DFT results

Task: estimate the r2SCAN meta-GGA result for the As_Si-N_O complex in α-quartz SiO2 (in the q = 0 charge state).
Answer: Bader charge on a single O atom at 3.3 Å from the defect centre -1.62 e, Bader charge on a single O atom at 3.4 Å from the defect centre -1.62 e, Bader charge on a single Si atom at 3.5 Å from the defect centre 3.23 e, Bader charge on a single Si atom at 3.6 Å from the defect centre 3.23 e, Bader charge on a single O atom at 3.7 Å from the defect centre -1.61 e and Bader charge on a single Si atom at 3.8 Å from the defect centre 3.23 e

Q: What does r2SCAN on r2SCAN+rVV10 geometries give for an O atom (in CH3O3S; bonded to S) of reacted MeSO3H (split into CH3O3S (on Hf) and H (on O)) on OH-terminated amorphous HfO2 (6.7 OH nm⁻²) (areal coverage of 0.84 per square nanometer) (remark: one small patch, and a learned potential made the glass; other products may be lower)?
A: The ground-state Bader charge of O is -1.35 e, the Bader charge on O in the core-hole state, including the charge of the hole is -0.75 e and the core-hole-induced increase in the adsorbate's Bader electron count (overestimates CT) is 0.12.